First-principles data

Task: estimate the r2SCAN result for zinc(II) carbonate (Pnma) (at T = 600 K).
Answer: frequency below which heat is carried in 100 nm grains (50%) 79 cm-1 and frequency below which heat is carried in 100 nm grains (90%) 314 cm-1